First-principles data

Compound; Symmetry; System; Theory; Remark; Result
gallium arsenide GaAs; -; H substitutional on As, 1×10²⁰ cm⁻³ defects in the +2 charge state, H displaced from the lattice site on relaxation, without phonon–carrier scattering; PBEsol (partly with r2SCAN force constants) + T-matrix and Boltzmann transport; "the same calculation in r2SCAN missed its lab check on dopants that give free carriers; the defect's scattering is probably a little low; rough, as an atom is too loosely held to be harmonic"; κ_lat at room temperature with the defect modeled as a pure force-constant perturbation 11.5 W/m·K
gallium nitride GaN; -; Hf substitutional on Ga, charge state +1, free-carrier scattering neglected, directionally averaged; PBEsol (partly with r2SCAN force constants) + T-matrix and Boltzmann transport; "the same calculation in r2SCAN missed its lab check on dopants that give free carriers; the defect's scattering is probably a little low; from a small supercell, whose images affect the defect strongly"; "lattice thermal conductivity (LTC) with 1 × 10^17 defects/cm^3 at room temperature 224 W/m·K; phononic thermal conductivity at room temperature with 1 × 10¹⁸ defects per cubic centimeter 219 W/m·K; κ_lat(300 K) at a defect concentration of 1×10¹⁹ cm⁻³ 186 W/m·K; kph (300 K, defect conc. 1e20 cm⁻³) 101 W/m·K; lattice thermal conductivity at room temperature for a defect concentration of 1 × 10²¹ cm⁻³ 32.7 W/m·K"
beta-SiC; -; H substitutional on C, charge state +1, off-site H (interstitial–vacancy-like), free-carrier scattering neglected, defect concentration 1×10²⁰ cm⁻³; r2SCAN + T-matrix and Boltzmann transport; "this method missed its lab check on dopants that give free carriers; the defect's scattering is probably a little low; may not be converged in the phonon mesh"; κ_lat at room temperature with the defect modeled as a pure force-constant perturbation 177 W/m·K
α-Ga₂O₃; -; Ti substitutional on Ga, charge state +1, free-carrier scattering neglected, directionally averaged; HSE06 (partly with r2SCAN force constants) + T-matrix and Boltzmann transport; "the same calculation in r2SCAN missed its lab check on dopants that give free carriers; the defect's scattering is probably a little low"; "lattice thermal conductivity (LTC) with 1 × 10^17 defects/cm^3 at room temperature 14.7 W/m·K; phononic thermal conductivity at room temperature with 1 × 10¹⁸ defects per cubic centimeter 14.7 W/m·K; κ_lat(300 K) at a defect concentration of 1×10¹⁹ cm⁻³ 14.6 W/m·K; kph (300 K, defect conc. 1e20 cm⁻³) 14.2 W/m·K; lattice thermal conductivity at room temperature for a defect concentration of 1 × 10²¹ cm⁻³ 11.7 W/m·K"
zinc selenide ZnSe; -; Sn substitutional on Zn, charge +2, defect conc. 1E20 cm-3, w/o free-carrier scattering; r2SCAN + T-matrix and Boltzmann transport; "this method missed its lab check on dopants that give free carriers; the defect's scattering is probably a little low; the change in the bonds probably reaches beyond the atoms calculated"; κ_lat at room temperature with the defect modeled as a pure force-constant perturbation 15.2 W/m·K
zinc indium gallium oxide ZnInGaO₄; R3m; Au substitutional on Ga, modeled as ordered, uncharged defects at 1E20/cm³; HSE06 (partly with r2SCAN force constants) + T-matrix and Boltzmann transport; "the same calculation in r2SCAN missed its lab check; the real, disordered material conducts heat much less well"; "κ_lat perpendicular to c at room temperature 19.0 W/m·K; lattice thermal conductivity along the c axis at room temperature 15.0 W/m·K"
α-Al₂O₃; -; C substitutional on Al, 1×10²⁰ cm⁻³ defects in the +1 charge state, C displaced from the lattice site on relaxation, without phonon–carrier scattering; PBEsol (partly with r2SCAN force constants) + T-matrix and Boltzmann transport; "the same calculation in r2SCAN missed its lab check on dopants that give free carriers; the defect's scattering is probably a little low"; "κ_lat perpendicular to c at room temperature 28.1 W/m·K; lattice thermal conductivity along the c axis at room temperature 28.1 W/m·K"
aluminum nitride AlN; -; Ni interstitial defect, defect conc. 1E20/cm3, q = +2, 2 unpaired e⁻, directional avg., excl. free-carrier scattering; PBEsol (partly with r2SCAN force constants) + T-matrix and Boltzmann transport; "the same calculation in r2SCAN missed its lab check on dopants that give free carriers; the defect's scattering is probably a little low; leaves out scattering by the defect's spin or reorientation"; lattice thermal conductivity κL at room temperature with the defect modeled as a massless force-constant perturbation 196 W/m·K
wurtzite BeO; -; C substitutional on Be, q = -4, C relaxed off-site to a vacancy–interstitial-like geometry, no electron–phonon scattering, defect density 1e20 cm⁻³, isotropic average; PBEsol (partly with r2SCAN force constants) + T-matrix and Boltzmann transport; "the same calculation in r2SCAN missed its lab check on dopants that give free carriers; the defect's scattering is probably a little low"; κ_lat at room temperature with the defect modeled as a pure force-constant perturbation 96.3 W/m·K
MgO; Fm-3m; Au on Mg's site, charge -1, no free-carrier scattering, 1e20 defects/cm³; r2SCAN + T-matrix and Boltzmann transport; "this method missed its lab check on dopants that give free carriers; the defect's scattering is probably a little low; may not be converged in the phonon mesh"; κ_lat at room temperature with the defect modeled as a pure force-constant perturbation 39.8 W/m·K
zinc-blende AlP; -; Zn substitutional on Al, defect charge -1, carrier-phonon scattering not included; PBEsol (partly with r2SCAN force constants) + T-matrix and Boltzmann transport; "the same calculation in r2SCAN missed its lab check on dopants that give free carriers; the defect's scattering is probably a little low"; "lattice thermal conductivity (LTC) with 1 × 10^17 defects/cm^3 at room temperature 82.5 W/m·K; phononic thermal conductivity at room temperature with 1 × 10¹⁸ defects per cubic centimeter 81.3 W/m·K; κ_lat(300 K) at a defect concentration of 1×10¹⁹ cm⁻³ 72.9 W/m·K; kph (300 K, defect conc. 1e20 cm⁻³) 48.2 W/m·K; lattice thermal conductivity at room temperature for a defect concentration of 1 × 10²¹ cm⁻³ 21.3 W/m·K"
C; Fd3̄m; Fe interstitial defect, defect charge +1, spin moment 1 μB, phonon-electron scattering not included; r2SCAN + T-matrix and Boltzmann transport; "this method missed its lab check on dopants that give free carriers; leaves out scattering by the defect's spin or reorientation; rough, as it's largely extrapolated to long waves"; lattice thermal conductivity at room temperature for a defect concentration of 1 × 10²¹ cm⁻³ 127 W/m·K